GGA-PBE run on CuAu-I-type MnPt finished: E_form = -0.47 eV per atom